L11 NiCu / AM05 / average v_F: 3.340 10⁵ m/s / largest local spin magnetic moment μ_spin: 0.187 μB
L12 NbRu3, (001) in-plane biaxial strain of -1.6% / PBE+D3(BJ) / calculated band-gap energy: 0.0 eV [experiment: unstrained NbRu3 (phase not stated): band gap = 0 eV (a metal, no gap)]
HfV4N5 (I4/m) / PET-OMat-S (machine-learned potential) (remark: without LO-TO splitting) / maximum zone-center phonon frequency (no LO-TO splitting): 688 cm^-1
ordered GeS0.4Se0.6 (C2/m) / HSE06 / calculated band-gap energy: 0.2 eV